Calculated properties

compound & method & W_sep [J/m²] & shortest interatomic distance across the interface [Å] & contact potential V_c [eV] \\
\hline
Mg(0001)/Ir(111) stack & r²SCAN+rVV10 & 3.52 & 2.54 & -1.77 \\